- gaseous OsF5⁺, triplet, cation of: osmium pentafluoride: ωB97M-V//ωB97X-D3(BJ) (remark: the singlet is spin-contaminated, so the true gap is probably about twice this) E(singlet) − E(triplet) 0.32 eV
- gaseous MoCl3(NCMe)⁺, triplet, cation of: (acetonitrile)trichloromolybdenum: B2GP-PLYP-D3(BJ)//ωB97X-D3(BJ) (remark: the singlet is spin-contaminated, so the true gap is probably about twice this) E(singlet) − E(triplet) 0.33 eV
- gaseous RhCp(thf), name: (cyclopentadienyl)(tetrahydrofuran)rhodium: ωB97M-V//ωB97X-D3(BJ) (remark: the singlet is spin-contaminated, so the true gap is probably about twice this) E(singlet) − E(triplet) 0.24 eV
- gaseous Sn(CF3)⁻, triplet, anion of: (trifluoromethyl)tin: r²SCAN-D4//ωB97X-D3(BJ) (remark: the singlet is spin-contaminated, so the true gap is probably about twice this) E(singlet) − E(triplet) 0.20 eV
- gaseous HfCp2, name: bis(cyclopentadienyl)hafnium: PBE0-D3(BJ)//ωB97X-D3(BJ) (remark: the singlet is spin-contaminated, so the true gap is probably about twice this; a ground state's spin is unsure) E(singlet) − E(triplet) 0.10 eV
- gaseous Rh(CO)(N2)⁺, triplet, cation of: carbonyl(dinitrogen)rhodium: ωB97M-V//ωB97X-D3(BJ) (remark: the singlet is spin-contaminated, so the true gap may differ much) E(singlet) − E(triplet) 0.17 eV
- gaseous HfCl⁻, triplet, anion of: hafnium monochloride: ωB97M-V//ωB97X-D3(BJ) (remark: the singlet is spin-contaminated, so the true gap is probably about twice this) E(singlet) − E(triplet) 0.21 eV
- gaseous MoCp2, name: bis(cyclopentadienyl)molybdenum: PBE0-D3(BJ)//ωB97X-D3(BJ) (remark: the singlet is spin-contaminated, so the true gap is probably about twice this) E(singlet) − E(triplet) 0.23 eV
- gaseous RuH2Cl⁻, triplet, anion of: chlorodihydridoruthenium: PBE0-D3(BJ)//ωB97X-D3(BJ) (remark: the singlet is spin-contaminated, so the true gap is probably about twice this) E(singlet) − E(triplet) 0.40 eV
- gaseous TaCl, name: tantalum monochloride: PBE0-D3(BJ)//ωB97X-D3(BJ) (remark: the singlet is spin-contaminated, so the true gap is probably about twice this; a ground state's spin is unsure) E(singlet) − E(triplet) 0.21 eV
- gaseous MoOS, name: oxosulfidomolybdenum: ωB97M-V//ωB97X-D3(BJ) (remark: the singlet is spin-contaminated, so the true gap is probably about twice this) E(singlet) − E(triplet) 0.24 eV
- gaseous TiCpCl, name: chloro(cyclopentadienyl)titanium: B2GP-PLYP-D3(BJ)//ωB97X-D3(BJ) (remark: the singlet is spin-contaminated, so the true gap is probably about twice this) E(singlet) − E(triplet) 0.35 eV
- gaseous SOCl⁻, triplet, anion of: chlorooxosulfur: PBE0-D3(BJ)//ωB97X-D3(BJ) (remark: a ground state's spin is unsure) E(singlet) − E(triplet) 0.05 eV
- gaseous TiF(NH3)⁻, triplet, anion of: amminefluorotitanium: r²SCAN-D4//ωB97X-D3(BJ) (remark: the singlet is spin-contaminated, so the true gap is probably about twice this) E(singlet) − E(triplet) 0.41 eV
- gaseous FeCp(SiH3)(CO), name: carbonyl(cyclopentadienyl)(silyl)iron: PBE0-D3(BJ)//ωB97X-D3(BJ) (remark: the singlet is spin-contaminated, so the true gap may differ much) E(singlet) − E(triplet) 0.41 eV
- gaseous RhCp(NMe3), name: (cyclopentadienyl)(trimethylamine)rhodium: PBE0-D3(BJ)//ωB97X-D3(BJ) E(singlet) − E(triplet) 0.26 eV